AuHgGe₈ in #21
functional: AM05
remark: doubtful
density of states at the Fermi level: 0.346 states/eV per atom

ThCr2Si2-type BaNi₂As₂, -2% [001] uniaxial strain
functional: PBE
density of states at the Fermi level: 0.746 states/eV per atom
strain energy per atom: 0.937 meV atom⁻¹
uniaxial stress (+ tensile, − compressive): -0.774 GPa

cubic TaC
functional: r2SCAN
density of states at the Fermi level: 0.308 states/eV per atom
Fermi-surface average of v_F: 10.25 10⁵ m/s

PtNiGeSi in #31, applied [100]–[010] shear of +2.25%
functional: r2SCAN
density of states at the Fermi level: 0.287 states/eV per atom

NbZrCN in #123, at p = 16 GPa
functional: WC
density of states at the Fermi level: 0.329 states/eV per atom
Fermi-surface average of v_F: 8.291 10⁵ m/s

TiNb in #65
functional: WC
density of states at the Fermi level: 1.673 states/eV per atom
Fermi-surface average of v_F: 3.628 10⁵ m/s
energy per atom referenced to the Pmmn structure: -67.34 meV atom⁻¹

PbSiGe₂ in #156, at the lattice parameters of SnSiGe₂
functional: r2SCAN
density of states at the Fermi level: 0.170 states/eV per atom
Fermi-surface average of v_F: 3.869 10⁵ m/s

V₃S₄Se₂ in #164
functional: r2SCAN
density of states at the Fermi level: 0.341 states/eV per atom
spin polarization near the Fermi level: 85.52 %
largest on-site spin moment: 1.141 μ_B